{"compound": "Si", "system": "H interstitial neighboring substitutional Zn, charge 0, spin 1/2, about C1 symmetry, nucleus: Si with 3 Si at 2.32 to 2.35 Å and 1 Zn at 2.39 Å, with the most spin", "method": "HSE", "remark": "probably depends on the cell's size; the isotropic part lacks core polarization", "smallest-magnitude principal value of the ²⁹Si hyperfine tensor [MHz]": -24.0, "²⁹Si A-tensor principal component of second-largest magnitude [MHz]": -24.9, "silicon-29 hyperfine interaction along the principal axis of strongest coupling [MHz]": -101}